Simulation summary

dilithium hydrogen phosphate (Pmn21) was studied in r2SCAN meta-GGA, where its ΔEf equals -2.2 eV per atom. Na2NiRh2S6 (C2/m) was studied in r2SCAN meta-GGA, where its ΔEf equals -0.8 eV per atom.